Calculated properties

InGa2AsSb2 (P3m1); DFT-LDA (remark: without LO-TO splitting); highest phonon wavenumber at q = 0 (without LO–TO splitting): 226 1/cm